HSE12s gives Bi substituting for Te (6-fold site) in K2Te3 (Pnma) (1 in 24) a theoretical widest gap near the Fermi level of 0.805 eV, a theoretical gap between filled and empty levels of 0.805 eV, a net spin moment of the cell of 1 μB and a largest spin moment on one atom of 0.343 μB.
In experiments on undoped Cu2CdSnSe4 (tetragonal, I-42m), the band gap is 0.89 eV. r2SCAN predicts that S substituting for Se in stannite Cu2CdSnSe4 (I-42m) (1 in 16) has a theoretical widest gap near the Fermi level of 0.529 eV and a theoretical gap between filled and empty levels of 0.000 eV.
LDA gives BaTlAs (P3m1) a theoretical widest gap near the Fermi level of 1.000 eV and a theoretical gap between filled and empty levels of 1.000 eV.
r2SCAN+rVV10 predicts that LiMoS2 (P-1) has a theoretical widest gap near the Fermi level of 1.164 eV and a theoretical gap between filled and empty levels of 1.164 eV.